1. orthorhombic Co₂Si: r2SCAN density ρ 7.74 g/cc, ΔE vs. competing phases 4 meV per atom, atomisation energy per atom 5.02 eV atom⁻¹, Fermi-level density of states 0.47 per eV per atom; vs observed: density 7.42 g/cm³ (α (orthorhombic))
2. BaYCl5 (C2/c): r2SCAN density ρ 3.71 g/cc, ΔE vs. competing phases 8 meV per atom, atomisation energy per atom 4.58 eV atom⁻¹
3. Pu₂Rh₂Bi (P4/mbm): r2SCAN+rVV10 density ρ 13.98 g/cc, ΔE vs. competing phases 19 meV per atom, atomisation energy per atom 4.95 eV atom⁻¹, Fermi-level density of states 1.15 per eV per atom
4. ScAuSi (P6̄m2): r2SCAN+rVV10 density ρ 8.54 g/cc, ΔE vs. competing phases -59 meV per atom, atomisation energy per atom 5.09 eV atom⁻¹, Fermi-level density of states 0.12 per eV per atom
5. Ca₂Hf₇O₁₆ (R3̄): r2SCAN density ρ 8.64 g/cc, ΔE vs. competing phases 3 meV per atom, atomisation energy per atom 7.51 eV atom⁻¹; vs observed: density 8.346 g/cm³ (powder)
6. GeSiS4 (I-4): r2SCAN+rVV10 density ρ 2.82 g/cc, ΔE vs. competing phases -1 meV per atom, atomisation energy per atom 4.09 eV atom⁻¹
7. Y₄BBr₅ (C2/m): r2SCAN+rVV10 density ρ 4.76 g/cc, ΔE vs. competing phases 1 meV per atom, atomisation energy per atom 4.76 eV atom⁻¹, Fermi-level density of states 0.39 per eV per atom
8. SrCu₅P₃ (Cmcm): r2SCAN density ρ 6.11 g/cc, ΔE vs. competing phases -5 meV per atom, atomisation energy per atom 3.92 eV atom⁻¹, Fermi-level density of states 0.35 per eV per atom
9. Cs8Sm8Ge7SiSe32 (P1): HSEsol density ρ 5.13 g/cc, ΔE vs. competing phases 0 meV per atom
10. RbCu3TiSe4 (P-43m): r2SCAN+rVV10 density ρ 4.64 g/cc, ΔE vs. competing phases 169 meV per atom, atomisation energy per atom 3.89 eV atom⁻¹
11. Hf₂VTe₂ (I4/mmm), nonmagnetic calculation: r2SCAN+rVV10 density ρ 9.55 g/cc, atomisation energy per atom 5.24 eV atom⁻¹, Fermi-level density of states 0.565 per eV per atom
12. Ti2NbSi (P42/n): r2SCAN density ρ 5.50 g/cc, ΔE vs. competing phases -3 meV per atom, atomisation energy per atom 5.66 eV atom⁻¹, Fermi-level density of states 0.78 per eV per atom